{"formula": "Cu2PdWTe4", "sg": "P-42m", "case": "temperature: 300, bands: hse06, carriers: electrons, doping: 19", "xc": "strained cells' levels (r²SCAN, without spin-orbit coupling)", "electron DP constant [eV]": 1.9}
{"formula": "S1 Se1 Zr1", "sg": "P3m1", "case": "temperature: 300, bands: hse06, carriers: electrons, doping: 19", "xc": "strained cells' levels (r²SCAN, without spin-orbit coupling)", "electron DP constant [eV]": 3.3}
{"formula": "Cd2 Cu1 Lu1 Se4", "sg": "R3m", "xc": "strained cells' levels (r²SCAN, without spin-orbit coupling)", "electron DP constant [eV]": 3.9}
{"formula": "Cd1 Cs1 Lu1 Te3", "sg": "Cmcm", "case": "temperature: 300, bands: hse06, carriers: electrons, doping: 19", "xc": "strained cells' levels (r²SCAN, without spin-orbit coupling)", "electron DP constant [eV]": 1.8}
{"formula": "Br2 C1 Y2", "sg": "P-3m1", "xc": "strained cells' levels (r²SCAN, without spin-orbit coupling)", "electron DP constant [eV]": 3.1}
{"formula": "Bi1 Ca1 I1 Rb2", "sg": "P4/nmm", "case": "temperature: 300, bands: hse06, carriers: electrons, doping: 19", "xc": "strained cells' levels (r²SCAN, without spin-orbit coupling)", "electron DP constant [eV]": 1.1}
{"formula": "Cl1 In1 S1", "sg": "P2_1/m", "case": "temperature: 300, bands: hse06, carriers: electrons, doping: 19", "xc": "strained cells' levels (r²SCAN, without spin-orbit coupling)", "electron DP constant [eV]": 3.2}
{"formula": "Ag1 Lu1 Te2", "sg": "P3m1", "case": "temperature: 300, bands: hse06, carriers: electrons, doping: 19", "xc": "strained cells' levels (r²SCAN, without spin-orbit coupling)", "electron DP constant [eV]": 1.4}
{"formula": "Ga1 H1 K1 Sb1", "sg": "P3m1", "case": "temperature: 300, bands: hse06, carriers: electrons, doping: 19", "xc": "strained cells' levels (r²SCAN, without spin-orbit coupling)", "electron DP constant [eV]": 6.6}
{"formula": "As1 Cl1 Hg3 S4", "sg": "P6_3mc", "case": "temperature: 300, bands: hse06, carriers: electrons, doping: 19", "xc": "strained cells' levels (r²SCAN, without spin-orbit coupling)", "electron DP constant [eV]": 3.6}
{"formula": "Ag1 Lu1 Se2", "sg": "P2_12_12_1", "case": "temperature: 300, bands: hse06, carriers: electrons, doping: 19", "xc": "strained cells' levels (r²SCAN, without spin-orbit coupling)", "electron DP constant [eV]": 1.2}
{"formula": "Ca3N2H4", "sg": "R-3m", "case": "temperature: 300, carriers: electrons, doping: 19", "xc": "r2SCAN meta-GGA", "electron DP constant [eV]": 1.6, "clamped-ion permittivity ε∞ used for AMSET transport calculations": 4.2}
{"formula": "Se2 Sn1", "sg": "P4_2/nmc", "case": "temperature: 300, bands: hse06, carriers: electrons, doping: 19", "xc": "strained cells' levels (r²SCAN, without spin-orbit coupling)", "electron DP constant [eV]": 3.0}
{"formula": "sulvanite-type Cu3NbS4", "sg": "P-43m", "case": "temperature: 300, bands: hse06, carriers: electrons, doping: 19", "xc": "strained cells' levels (r²SCAN, without spin-orbit coupling)", "electron DP constant [eV]": 2.6}
{"formula": "Th3P4-type Th3Sb4", "case": "temperature: 600, bands: hse06, carriers: electrons, doping: 19", "xc": "strained cells' levels (r²SCAN, without spin-orbit coupling)", "electron DP constant [eV]": 3.1}